## CsTlTeS2 [Cc]
DFT-r2SCAN results
electronic permittivity by r2SCAN: 6.75